Calculated properties

formula & system & functional & remark & shortest hydrogen–hafnium distance, from the molecule to the surface [Å] & Hf height of the precursor above the pristine layer's top heavy atom [Å] & net QTAIM (Bader) charge of the adsorbed species [e] \\
\hline
amorphous HfO2 with 6.7 OH/nm² & tetrakis(tert-butoxo)hafnium adsorbed on a full inhibitor layer of (dimethylamino)trimethylsilane (bound by SiMe3(NMe2) + H* → SiC3H9* + C2H7N; 2.5 per nm²), less one molecule per cell,, lateral cell area: 1.19 nm² & r²SCAN+rVV10 & crowded by its periodic images; one patch of a glass that a learned potential made & 3.20 & 0.6 & 0.00 \\